When hydroxylated α-Al2O3(1-102), with 4.1 terminal OH and 4.1 bridging OH per nm², after adsorbing 3.3 HCl per nm² (1.22 nm² cell) is calculated with r²SCAN+rVV10 (remark: from a provisional projection; the starting surface has a lower form), the mean H-O ICOHP (added H bonded to 1 O) is -8.96 eV and the mean H-O bond order ICOBI (added H bonded to 1 O) is 0.74.
When fluorinated MgO(111) (13.1 bridging F nm⁻²) with 6.6 HF nm⁻² adsorbed (lateral cell area of 0.92 nm²) is calculated with r²SCAN+rVV10 (remark: a rebuilt layer, which a real surface needn't reach; from a provisional projection), the mean H-O ICOHP (added H bonded to 1 O) is -9.42 eV and the mean H-O bond order ICOBI (added H bonded to 1 O) is 0.75.